When Al(CH3)2 adsorbed on Al/Co-terminated CoAl(110) precovered with 6.6 CO per nm² (0.91 nm² cell) is calculated with rev-vdW-DF2, the longest intra-adsorbate Al-C bond length is 1.95 angstrom and the d(C–H) in the adsorbate is 1.10 angstrom.